Computed values

Within PBEsol on r2SCAN geometries, Li$_{\mathrm{Mo}}$ in molybdenum carbide (Mo$_{2}$C) [Pbcn] (rich limits set by the pure elements or spontaneous vacancies, ignoring other compounds) (remark: not checked against measurements) is found to have a Li impurity formation energy in the Mo-rich limit, referenced to bulk Li of 0.91 eV and a Li impurity formation energy in the C-rich limit, referenced to bulk Li of 0.61 eV. Within HSE, H$_{\mathrm{i}}$–Al$_{\mathrm{Ti}}$ in rutile TiO$_{2}$ [P4$_{2}$/mnm] (charge +1, spin 1/2, about C1 symmetry, nucleus: Al with 6 O at 1.87 to 1.96 Å, part of the defect, 1.94 Å from the atom with the most spin) (remark: the isotropic part lacks core polarization) is found to have a smallest-magnitude principal component of A(²⁷Al) of -17.4 MHz, an intermediate-magnitude principal value of the ²⁷Al hyperfine tensor of -20.5 MHz and a principal ²⁷Al hyperfine coupling of largest magnitude of -20.7 MHz. Within RPBE on rescaled r2SCAN geometries, a freestanding 2.28-nm-thick (112)-oriented thin film of intermetallic Al$_{3}$Ti [I4/mmm] (D022 structure, 10 atomic layers, 300 K, current along [1-10]) (remark: not checked against measurements; functionals differ widely on its moments) is found to have a ballistic conductance normalised to width of 8.88 G₀/nm, a ballistic conductance per unit area of 0.297 ×10¹⁵ S/m², a ballistic G/A as a fraction of the bulk value of 0.621 and a (σ/τ)/(σ/τ)_bulk at equal constant τ of 0.360. P21/c HfO$_{2}$ with 3.12% of the cations replaced by Mg and 6.25% by Ta (stress-free, one quasi-random Hf29Ta2MgO64 cell) was studied in HSE06 on r2SCAN+rVV10 geometries (remark: not checked against measurements), where its calculated electronic band gap (counting any defect levels) equals 5.21 eV. Within r2SCAN+rVV10, the band of the twist of CH2 bonded to C and two Mo (mixed with the twist of CH2 bonded to C and three Mo; rock of CH2 bonded to C and two Mo; one mode per cell) at the reacting site after the step Et* → CH2=CH2* + H* (earlier: Et is adsorbed alone) on clean Mo(110) (1.1 nm² cell) (remark: not checked against measurements; the product may have lower forms) is found to have a surface-normal component of the infrared intensity per cell of 0.0 km/mol. Mn-doped InGaZnO$_{4}$ (R3m, 11.1% of Zn sites substituted, 1.4×10²¹ cm⁻³) (crystal with Ga and Zn in separate layers, periodic array of neutral dopants, at the undoped r2SCAN lattice, no spin-orbit coupling) was studied in LAK on r2SCAN geometries (remark: not checked against measurements; the valence band edge is ill-defined), where its calculated second-lowest majority-spin in-gap impurity band, mean energy above the VBM equals 1.25 eV, its calculated bottom of the second-lowest majority-spin impurity band in the gap above the valence band edge equals 1.19 eV, its calculated top of the second-lowest majority-spin impurity band in the gap above the valence band edge equals 1.31 eV, its occupation of the second-lowest majority-spin in-gap impurity band equals 100 %, its Mn character of the second-lowest majority-spin impurity band in the band gap equals 70 % and its fraction of the second-lowest majority-spin in-gap impurity band localized on the neighbors of Mn equals 21 %. Within rev-vdW-DF2, a two-layer HfSSe on ZrS$_{2}$ heterostructure in the AbC AcB stacking, with S-Hf-Se sequence from the bottom in the top layer (sites lettered from the bottom, anions in capitals, strained to a common lattice) (remark: not checked against measurements) is found to have an electrostatic potential difference (vacuum above minus vacuum below) of 47.9 mV, a frequency of the shearing vibration between rigid layers of 14.8 cm⁻¹ and an interlayer breathing frequency ω$_{LB}$ in the rigid-layer model of 34.8 cm⁻¹. Within r²SCAN, wurtzite ZnO with Cd on 8.33% of the cation sites ((0001) film at +1% biaxial strain, one quasi-random Zn44Cd4O48 cell) (remark: not checked against measurements) is found to have a thickness-mode electromechanical coupling coefficient kt² of 11.0 %. Within r²SCAN, the chlorine-oxygen complex with each atom occupying its own iridium vacancy in an off-centre position in iridium (Ir) [Fm-3m] (108 sites, Cl–O distance 3.04 Å, site-to-site distance 3.85 Å, zero shared host neighbours, Cl 3-fold and O 3-fold coordinated by Ir) (remark: this method missed its lab check on indium's pairs in Cu and Ag; may include binding to the vacancies beside the guests; the interaction reaches far, so further shells and periodic images may matter) is found to have an E$_{bind}$ (> 0 attractive, < 0 repulsive) of 0.278 eV. Within DD-RSH-CAM, Ir on Hf's site in HfO2 [Pca21] is found to have a nearest-neighbour distance d$_{NN}$ of Ir (neighbour: O), charge -5 of 2.04 angstrom and an Ir displacement from the ideal lattice site, charge state -5 of 1.28 angstrom. Within LAK on r2SCAN geometries, an O atom (bonded to 3 Ga at 1.85 to 1.90 Å) in a-Ga$_{2}$O$_{3}$ (defect-free, quenched sample 6) (remark: such values missed their lab check; a learned potential made the glass) is found to have an oxygen-17 quadrupolar coupling C_Q of 5.11 MHz. the aqueous-phase hydrolysis of the Si-O linkage by H$_{3}$O⁺ in the Si(OH)$_{3}$-OSiH$_{3}$ cluster representing SiO$_{2}$ (4 further explicit waters, etchant at 1 mol/L, associative path) was studied in PBE0-D3(BJ)/SMD//B3LYP-D4 (remark: this method missed its lab check; in ωB97M-V/SMD it lies below a neighboring minimum, so is no barrier from that side; probably too high, as the hydronium must stay beside the bond), where its ΔG‡(TS1) vs. separated reactants (Si–O formation, 25 °C) equals 64.8 kJ mol⁻¹ and its relative free energy of the second transition structure (H transfer) at 25 °C, with the sum of the isolated reactants set to zero equals 79.4 kJ mol⁻¹. Within DD-PBE0 on HSE06 geometries, Ti$_{\mathrm{Hf}}$–Mg$_{\mathrm{Hf}}$ in hafnium zirconium oxide (HfZrO$_{4}$) [Pc] (polar orthorhombic phase, Hf and Zr in alternate (001) planes, charge -1, spin 1/2, about C1 symmetry, nucleus: O with 1 Mg at 2.10 Å, 1 Hf at 2.28 Å and 1 Zr at 2.29 Å, with the most spin) (remark: this charge is never the stable one) is found to have a Fermi contact hyperfine coupling a$_{iso}$ of ¹⁷O of -44.1 MHz, a ¹⁷O dipolar hyperfine coupling T (A∥ = a$_{iso}$ + 2T) of -126 MHz, a ¹⁷O C$_{Q}$ of -14.5 MHz and a site spin magnetisation (Voronoi-cell integration) of 0.852 electrons. Within r2SCAN+rVV10, the reaction O-BCl2* + N2H4 → O-BCl(NHNH2)* + HCl (co-reactant's ligand exchange; following O-H* + BCl3 → O-BCl2* + HCl; the grafted B is bonded to one O of the surface) on α-cristobalite SiO2(101) with 4.9 single silanols per nm² (1.63 nm² cell) (remark: the saddle covers only part of the step) is found to have a zero-point energy correction to the activation barrier from the adsorbed state of -0.06 eV and a vibrational zero-point contribution to the saddle-point energy relative to the reactants at infinite separation of 0.08 eV. cleavage of iodine from surface-bound SiBr$_{3}$I, with SiBr$_{3}$ and I both staying adsorbed, on Mo$_{5}$Si$_{3}$(110) terminated by silicon was studied in optB88-vdW//rev-vdW-DF2 (remark: not checked against measurements), where its reaction energy for separately adsorbed reactants and products equals -1.88 eV. an Sn atom dissolved interstitially in amorphous HfO$_{2}$ (charge +4, Fermi level at mid-gap, mean over cells' lowest sites) was studied in DD-PBE0 on r2SCAN geometries (remark: not checked against measurements; a learned potential made the glass), where its solution energy relative to a free Sn atom equals -1.50 eV. Within HSE06 on r2SCAN geometries, an O atom (bonded to 3 In and 1 Zn; 2.74 Å from the defect) at an O vacancy (charge +2; the missing O was bonded to 1 In and 3 Zn; nearest metals Zn at 2.3 Å, In at 2.3 Å, Zn at 2.6 Å, Zn at 2.7 Å and Zn at 2.7 Å) in amorphous In-Zn oxide (In:Zn = 1:3) (remark: such values missed their lab check; a learned potential made the glass) is found to have an oxygen-17 quadrupolar coupling C_Q of 1.89 MHz. Ti$_{\mathrm{Zr}}$–N$_{\mathrm{O}}$ in monoclinic ZrO$_{2}$ (in its lowest form at each charge) was studied in DD-r2SCAN (remark: not checked against measurements), where its minimum principal component of the elastic dipole tensor, charge state -1, Fermi level at the valence band maximum (positive for expansion) equals -9.8 eV, its P$_{2}$ (principal elastic dipole components ordered P$_{1}$ ≤ P$_{2}$ ≤ P$_{3}$, positive = expansive), q = -1, E$_{F}$ = E$_{VBM}$ equals -3.3 eV and its largest principal elastic dipole component, q = -1, Fermi level referenced to and set at the VBM (positive sign for lattice dilation) equals -1.5 eV. A Ga atom (bonded to 4 O; 3.12 Å from the defect) at interstitial H (charge -1; as H on metal; nearest metals Zn at 1.7 Å, Zn at 1.8 Å, Ga at 3.1 Å, Zn at 3.1 Å and Ga at 3.2 Å) in non-crystalline In–Ga–Zn oxide with [In]:[Ga]:[Zn] = 3:2:1 was studied in HSE06 on r2SCAN geometries (remark: such values missed their lab check; a learned potential made the glass; usually not the lowest form at this charge; the sign means little, as η is near 1), where its ⁷¹Ga NMR quadrupolar coupling parameter C_Q equals -16.6 MHz. Within rev-vdW-DF2, the reaction Al(CH3)2Cl* → Al(CH3)2* + Cl* on Al/Ru-terminated RuAl(110) (remark: this method missed its lab check; it probably has a faster way to split; no saddle, as the path falls straight to the products; the top lies below the separated reactants or products) is found to have an activation energy along the proposed path, from the adsorbed reactant of -0.04 eV and a highest energy on the proposed pathway, relative to the vapor-phase reactant of -1.98 eV. Within PBE0-D3(BJ) on r2SCAN+rVV10 geometries, the reaction Ti-O + HCl → Ti-Cl + H-O of one molecule with one Ti-O bond in SrTiO$_{3}$ (amorphous) (lowest found in a search over such bonds) (remark: the same calculation in r2SCAN+rVV10 missed its lab check on reaction energies; a learned potential made the glass; the search is unsure in glasses with a metal; the attacked bond doesn't fully break; includes a lasting rearrangement of the glass) is found to have a product-state energy with the free molecule plus empty glass as the zero of energy (negative = more stable) of -1.62 eV. A free-standing 1.19 nm thick (10-10) film of Re [P63/mmc] (10 atomic layers, both faces Re-terminated and cut 0.80 Å above the next layer, 300 K, current along [0001]) was studied in PBEsol on rescaled r2SCAN geometries (remark: not checked against measurements), where its ballistic conductance per unit width at E − E$_{F}$ = -0.2 eV equals 17.5 G₀/nm, its ballistic conductance per unit width at E − E$_{F}$ = -0.1 eV equals 17.5 G₀/nm, its ballistic conductance per unit width at E − E$_{F}$ = +0.1 eV equals 15.9 G₀/nm and its ballistic conductance per unit width at E − E$_{F}$ = +0.2 eV equals 16.0 G₀/nm. Within r2SCAN ΔSCF on r2SCAN+rVV10 geometries, an N atom (in C2CoNO3; bonded to O and Co) of the adsorbed product of the step Co(CO)3(NO) → Co(CO)2(NO)* + CO on β-Si$_{3}$N$_{4}$(0001) surface with 6.0 NH$_{2}$ and 6.0 NH groups per nm² (coverage 0.67 per nm²) (remark: not checked against measurements; the product may have lower forms; less sure, as electrons probably drifted into a level that the hole pulls down) is found to have a N 1s binding energy shift relative to N bonded to O and Co in gas-phase Co(CO)$_{3}$(NO) of -3.27 eV and a ΔE$_{FS}$(N 1s) relative to N bonded to O and Co in gas-phase Co(CO)$_{3}$(NO) of -1.10 eV. Within HSE, Fe on Ga's site next to Ge on Ga's site in wurtzite GaN [P63mc] (charge +1, spin 5/2, about Cs symmetry, nucleus: Ga with 4 N at 1.94 to 1.95 Å, 3.19 Å from the atom with the most spin, mean of 2 alike) (remark: the isotropic part lacks core polarization) is found to have a gallium-69 hyperfine parameter along the principal axis of weakest coupling of 4.89 MHz, a gallium-69 hyperfine parameter along the principal axis of second-strongest coupling of 5.67 MHz and a largest-magnitude principal value of the ⁶⁹Ga hyperfine tensor of 8.32 MHz. S on N's site next to S on N's site in wurtzite AlN [P63mc] (in its lowest form at each charge) was studied in HSE (remark: its two charges lie on unlike sites or axes; not checked against measurements), where its (-/0) defect level above the top of the valence band equals 5.48 eV, its pressure coefficient of ε(0/-1) − E$_{V}$ equals 22 meV/GPa and its rate of change with pressure of E$_{C}$ − E$_{T}$ for the (0/-1) level equals 22 meV/GPa. Within r2SCAN+rVV10, Nb_2 on single-layer MoTe$_{2}$ (lowest form found, unreacted with the surface) (remark: this method missed its lab check; rests on an intact structure that is metastable against reacting with the surface; the flat form isn't level) is found to have an average adatom–adatom binding energy per atom of the cluster, isolated-adatom reference (positive = attractive) of 0.74 eV, a detachment energy of one atom to an isolated adatom of 1.49 eV, an energy per metal atom referenced to the bulk phase of the metal of 3.86 eV and an average energy per atom needed to remove all atoms of the cluster from the surface to vacuum as free atoms of 2.90 eV. Within ωB97M-V//ωB97X-D3(BJ), the gas-phase protolysis Pt(acac)2 + (CH3)2NNH2 → Pt(CH3N(CH3)NH)(acac) + Hacac (Hacac: acetylacetone (enol), acac: acetylacetonate) (remark: this method missed its lab check on activation energies; part of the path wasn't followed, so the barrier may be higher) is found to have a Δ‡H at 298 K (singlet PES, referenced to separated reactants) of 87.8 kJ mol⁻¹. the reaction Co(tmeda)Cl2(g) + 4/7 N2O(g) → Co(s) + 6/7 tmeda(g) + 2/7 HCN(g) + 4/7 CO(g) + 4/7 N2(g) + 2 HCl(g) (tmeda: tetramethylethylenediamine) was studied in ωB97M(2) with measured sublimation enthalpies (remark: the same calculation in ωB97M-V missed its lab check), where its change in enthalpy on reaction, ΔH, at 298 K equals 0.86 eV. Y$_{\mathrm{Al}}$–Cl$_{\mathrm{O}}$ in alpha-Al$_{2}$O$_{3}$ [R$\bar{3}$c] (charge +2, spin 1/2, about C1 symmetry) was studied in PBEsol on HSE06 geometries, where its total spin population on the Al atoms equals -0.01 electrons, its total spin population on the Cl atoms equals 0.01 electrons, its total spin population on the O atoms equals 0.99 electrons and its total spin population on the Y atoms equals 0.01 electrons. gaseous YCp3 was studied in ωB97X-D3(BJ), where its total dipole moment equals 0.02 D. Within r2SCAN with semicore states, an In atom (bonded to 5 O at 2.06 to 2.15 Å) in amorphous In-Zn-O with In:Zn = 2:1 (defect-free, quenched sample 7) (remark: such values missed their lab check, which had only other elements; a learned potential made the glass) is found to have a ¹¹⁵In quadrupole coupling C_Q (eQV_zz/h) of 230 MHz. Within r2SCAN+rVV10, a bilayer of GaSe-type GaInTe2 (Te-Ga-In-Te from the bottom) on GaSe-type GaInTe2 (Te-In-Ga-Te from the bottom) sliding from AbbA BccB to AbbA CaaC stacking (sites lettered from the bottom, anions in capitals) (remark: not checked against measurements) is found to have a formation energy of a shear domain wall within the FK model of 0.691 eV/nm, a tensile domain-wall energy per unit length in the FK model of 1.134 eV/nm and a FK-model width of a tensile domain boundary of 6.07 nm.